Computed values

According to Stillinger-Weber (force field), Zn3Se2Te in I-4m2 has a shear modulus (Hill average) of 31.08 GPa, a Young's modulus (Hill average) of 81.80 GPa, an elastic constant C11 of 132.2 GPa, an elastic constant C12 of 45.40 GPa, an elastic constant C13 of 54.66 GPa and an elastic constant C33 of 97.09 GPa.

At the PET-OMat-S (machine-learned potential) level, the Sc-Mn-Sn compound ScMnSn in Pnma shows a shear modulus (Hill average) of 30.26 GPa, a Young's modulus (Hill average) of 78.48 GPa, a Poisson's ratio (Hill average) of 0.297, a longitudinal speed of sound in a polycrystal of 4.178 km/s, a transverse speed of sound in a polycrystal of 2.246 km/s and an elastic Debye temperature of 274.3 K.

At the SevenNet-0+D3(BJ) (machine-learned potential) level, Al3PAs2 in I-4m2 shows a shear modulus (Hill average) of 32.98 GPa, a Young's modulus (Hill average) of 87.30 GPa, an elastic constant C11 of 131.9 GPa, an elastic constant C12 of 46.33 GPa, an elastic constant C13 of 67.59 GPa and an elastic constant C33 of 114.9 GPa.

At the MACE-MPA-0 (machine-learned potential) level, Ni5Co2SiGe3 in P3m1 shows a shear modulus (Hill average) of 39.79 GPa, a Young's modulus (Hill average) of 110.3 GPa, an elastic constant C11 of 263.5 GPa, an elastic constant C12 of 172.6 GPa, an elastic constant C13 of 98.59 GPa and an elastic constant C33 of 220.0 GPa.